According to r2SCAN+U, tetragonal MnTaMoO₆ (space group No. 102) has a calculated electronic band gap of 1.0 eV. At the r2SCAN+rVV10 level, triclinic C₁₁H₈FeN₄O₇ (space group No. 2) shows a nitrogen 2p occupation number per atom of 3.6, a band center ε_2p − E_VBM of occupied N states of -5.54 eV, a hydrogen 1s occupation number per atom of 0.4 and a band center ε_1s − E_VBM of occupied H states of -9.35 eV. At the r2SCAN meta-GGA level, Ru2Si3 (space group Pbcn) shows a bulk modulus divided by modulus of rigidity of 1.70, a compressional wave velocity of 7.48 km/s, a transverse elastic wave velocity vt of 4.30 km/s, a Debye velocity of 4.77 km/s, a Debye temperature (ΘD) of 593 K and a minimum phonon thermal conductivity of 1.6 W m-1 K-1. Experiment gives Ru2Si3 (phase not stated) a Debye temperature of 435 K (1.5 to 5 K). According to r2SCAN meta-GGA, tetragonal Ca₂PtN₂ (space group No. 139) has a single-crystal elastic constant C11 of 148 GPa, a single-crystal elastic constant C12 of 51.4 GPa, a single-crystal elastic constant C13 of 50.8 GPa, a single-crystal elastic constant C33 of 272 GPa, a single-crystal elastic constant C44 of 44.3 GPa and a single-crystal elastic constant C66 of 63.1 GPa.